1. Ir(111)-(2×2) with 0.25 ML of O in fcc sites, surface Ir atom (bonded to 9 Ir, and to Cl of the adsorbate; 1.2 Å below the adsorbate-free surface's top heavy atom) beside intact adsorbed MoOCl4, coverage = 0.98/nm2: RPBE ΔSCF on r2SCAN+rVV10 geometries (remark: its lab check passed, but had no case like this; at best metastable, as a reacted form is lower) core-level Ir 4f7/2 binding energy (from the Fermi level, calibrated to one measured line) 60.44 eV, core-level Ir 4f7/2 binding-energy shift (relative to the substrate's own line) -0.37 eV
2. α-cristobalite SiO2(101) with 4.9 single silanols per nm², Ir atom (in a molecule with no bond to the surface; bonded to 9 C) of intact adsorbed (1,5-cyclooctadiene)(ethylcyclopentadienyl)iridium, coverage 0.61 per nm²: HSE06 ΔSCF on r2SCAN+rVV10 geometries (remark: its lab check passed, but had no case like this; its calibration, in a metal, may not carry over; less sure for a transition metal in a compound) core-level Ir 4f7/2 binding energy (from the vacuum level of the adsorbate-free surface, calibrated to one measured line) 66.45 eV
3. clean Cu(111), Ir atom (bonded to 5 C, and to 4 Cu of the surface) of intact adsorbed (1,3-cyclohexadiene)(methylcyclopentadienyl)iridium, coverage = 0.67/nm2: PBEsol ΔSCF on r2SCAN+rVV10 geometries (remark: its lab check passed, but had no case like this; partly dissociated, with a bond stretched by over 18%; its calibration, in a metal, may not carry over; less sure for a transition metal in a compound) core-level Ir 4f7/2 binding energy (from the Fermi level, calibrated to one measured line) 60.56 eV